Computed values

AuAg₃S₂ (010) (space group Ibam), 6.3 Å thick film by HSE06+BSE -> lowest direct exciton binding energy 0.906 eV, energy of the lowest optically active exciton 2.152 eV